Calculated properties

monoclinic GeS2O8 in C2/m, No. 12, Cl(O) (site 3 of 3), 1 out of 24 by r²SCAN+D3(BJ) → M_tot per cell 1 Bohr magnetons, largest local magnetic moment (spin contribution) 0.250 Bohr magnetons